First-principles data

CeCm4N5 in R-3m was studied in r²SCAN, where its volume equals 16.0 Å³ per atom.

Within r²SCAN, Zr3Ru4Al in R-3m is found to have a volume of 16.3 Å³ per atom.

Within r2SCAN+U, K3Ca2PuO6 in C2/m is found to have a volume of 16.0 Å³ per atom.

BaAu4Sn in C2/m was studied in r²SCAN, where its volume equals 24.2 Å³ per atom.